Calculations on S at the Σ3 (111)[1-10] symmetric tilt grain boundary in bcc Mo (boundary loaded with 1.45 solute atoms per nm²) with DFT-PBEsol (remark: the same calculation in r2SCAN missed its lab check) yield a segregation energy from its most stable site in bulk Mo (negative if bound) (most stable site) of -2.00 eV.